Simulation summary

hybrid DFT (HSE06) run on Al6S2OSe6 (Imm2) finished: mean distance from O to its 2 nearest neighbours = 1.694 Å